According to PBEsol + Boltzmann transport with a constant mean free path, cubic Pt3O4 (Pm-3n) (DFT-r2SCAN optimised crystal structure) (remark: not checked against measurements) has an orbital MR (B ⊥ I, Bλ = 100 T nm, three-axis average) of 1.3 %, an orbital MR (B ⊥ I, Bλ = 1000 T nm, three-axis average) of 32 %, a three-axis-averaged longitudinal orbital magnetoresistance at Bλ = 100 T·nm of 0.45 % and a three-axis-averaged longitudinal orbital magnetoresistance at Bλ = 1000 T·nm of 4.8 %.
According to r2SCAN + Boltzmann transport with a constant mean free path, orthorhombic HfMoGe (Pnma) (r2SCAN cell and atomic positions, with c > a > b) (remark: not checked against measurements) has an orbital MR (B ⊥ I, Bλ = 100 T nm, three-axis average) of 2.7 %, an orbital MR (B ⊥ I, Bλ = 1000 T nm, three-axis average) of 73 %, a three-axis-averaged longitudinal orbital magnetoresistance at Bλ = 100 T·nm of 1.1 % and a three-axis-averaged longitudinal orbital magnetoresistance at Bλ = 1000 T·nm of 22 %.
According to r2SCAN + Boltzmann transport with a constant mean free path, RhZn13 (C2/m) (r2SCAN structure, axes c < b < a) (remark: not checked against measurements) has an orbital MR (B ⊥ I, Bλ = 100 T nm, three-axis average) of 2.8 %, an orbital MR (B ⊥ I, Bλ = 1000 T nm, three-axis average) of 52 %, a three-axis-averaged longitudinal orbital magnetoresistance at Bλ = 100 T·nm of 1.3 % and a three-axis-averaged longitudinal orbital magnetoresistance at Bλ = 1000 T·nm of 23 %.
According to r2SCAN with spin–orbit coupling + Boltzmann transport with a constant mean free path, ScIr3B (Pm-3m) (r2SCAN structure) (remark: not checked against measurements) has an orbital MR (B ⊥ I, Bλ = 100 T nm, three-axis average) of 0.40 %, an orbital MR (B ⊥ I, Bλ = 1000 T nm, three-axis average) of 21 %, a three-axis-averaged longitudinal orbital magnetoresistance at Bλ = 100 T·nm of 0.33 % and a three-axis-averaged longitudinal orbital magnetoresistance at Bλ = 1000 T·nm of 18 %.
According to PBEsol + Boltzmann transport with a constant mean free path, RhSn (P213) (r2SCAN structure) (remark: not checked against measurements) has an orbital MR (B ⊥ I, Bλ = 100 T nm, three-axis average) of 2.3 %, an orbital MR (B ⊥ I, Bλ = 1000 T nm, three-axis average) of 110 %, a three-axis-averaged longitudinal orbital magnetoresistance at Bλ = 100 T·nm of 0.48 % and a three-axis-averaged longitudinal orbital magnetoresistance at Bλ = 1000 T·nm of 11 %.
According to LAK + Boltzmann transport with a constant mean free path, ZrIrSn (P-62c) (r2SCAN structure) (remark: not checked against measurements) has an orbital MR (B ⊥ I, Bλ = 100 T nm, three-axis average) of 1.3 %, an orbital MR (B ⊥ I, Bλ = 1000 T nm, three-axis average) of 55 %, a three-axis-averaged longitudinal orbital magnetoresistance at Bλ = 100 T·nm of 0.50 % and a three-axis-averaged longitudinal orbital magnetoresistance at Bλ = 1000 T·nm of 16 %.
At the r2SCAN + Boltzmann transport with a constant mean free path level, orthorhombic Sc3Cu4Ge4 (Immm) (crystal structure from r²SCAN, cell edges a, b, c in order of increasing length) (remark: not checked against measurements) shows an orbital MR (B ⊥ I, Bλ = 100 T nm, three-axis average) of 1.2 %, an orbital MR (B ⊥ I, Bλ = 1000 T nm, three-axis average) of 33 %, a three-axis-averaged longitudinal orbital magnetoresistance at Bλ = 100 T·nm of 0.46 % and a three-axis-averaged longitudinal orbital magnetoresistance at Bλ = 1000 T·nm of 7.7 %.
According to HSE06 + Boltzmann transport with a constant mean free path, Nb (Im-3m) (r2SCAN structure) (remark: not checked against measurements) has an orbital MR (B ⊥ I, Bλ = 100 T nm, three-axis average) of 0.17 %, an orbital MR (B ⊥ I, Bλ = 1000 T nm, three-axis average) of 8.9 %, a three-axis-averaged longitudinal orbital magnetoresistance at Bλ = 100 T·nm of 0.077 % and a three-axis-averaged longitudinal orbital magnetoresistance at Bλ = 1000 T·nm of 2.7 %.
At the LAK + Boltzmann transport with a constant mean free path level, cubic Ni2HfGa (Fm-3m) (DFT-r2SCAN optimised crystal structure) (remark: not checked against measurements) shows an orbital MR (B ⊥ I, Bλ = 100 T nm, three-axis average) of 1.4 %, an orbital MR (B ⊥ I, Bλ = 1000 T nm, three-axis average) of 38 %, a three-axis-averaged longitudinal orbital magnetoresistance at Bλ = 100 T·nm of 0.84 % and a three-axis-averaged longitudinal orbital magnetoresistance at Bλ = 1000 T·nm of 13 %.
At the r2SCAN with spin–orbit coupling + Boltzmann transport with a constant mean free path level, cubic MgAg2In (Fm-3m) (DFT-r2SCAN optimised crystal structure) (remark: not checked against measurements; the lattice has imaginary phonons at 295 K in one or more functionals) shows an orbital MR (B ⊥ I, Bλ = 100 T nm, three-axis average) of 1.1 %, an orbital MR (B ⊥ I, Bλ = 1000 T nm, three-axis average) of 26 %, a three-axis-averaged longitudinal orbital magnetoresistance at Bλ = 100 T·nm of 0.54 % and a three-axis-averaged longitudinal orbital magnetoresistance at Bλ = 1000 T·nm of 17 %.
According to r2SCAN with spin–orbit coupling + Boltzmann transport with a constant mean free path, orthorhombic TaIrTe4 (Pmn21) (crystal structure from r²SCAN, cell edges a, b, c in order of increasing length) (remark: not checked against measurements; without dispersion, so weakly bound layers or chains may lie too far apart; its Fermi surface is small, so slight doping could change this greatly) has an orbital MR (B ⊥ I, Bλ = 100 T nm, three-axis average) of 8.1 %, an orbital MR (B ⊥ I, Bλ = 1000 T nm, three-axis average) of 180 %, a three-axis-averaged longitudinal orbital magnetoresistance at Bλ = 100 T·nm of 2.7 % and a three-axis-averaged longitudinal orbital magnetoresistance at Bλ = 1000 T·nm of 18 %.
At the r2SCAN + Boltzmann transport with a constant mean free path level, AlB2-type LuB2 (P6/mmm) (r2SCAN structure) (remark: not checked against measurements) shows an orbital MR (B ⊥ I, Bλ = 100 T nm, three-axis average) of 0.31 %, an orbital MR (B ⊥ I, Bλ = 1000 T nm, three-axis average) of 17 %, a three-axis-averaged longitudinal orbital magnetoresistance at Bλ = 100 T·nm of 0.099 % and a three-axis-averaged longitudinal orbital magnetoresistance at Bλ = 1000 T·nm of 6.3 %.